According to HSE06, extra O atom at an interstitial site near the amorphous Al2O3/amorphous InGa3Zn2O8 interface (4.4 Å into the amorphous InGa3Zn2O8 from interface 1, bonded to 1 In + 2 O at charge +2, bonded to 1 Ga + 1 In + 1 Zn at charge -2) (remark: one site in one model; its depth differs with its charge; this method missed its lab check; includes rebonding) has a vertical level above valence band of amorphous InGa3Zn2O8 (charge +1 to 0) of 3.12 eV, a relaxation energy after the vertical transition (charge +1 to 0) of 1.90 eV and a mass-weighted displacement ΔQ between the charge states (+1/0) of 13.7 amu^½ Å.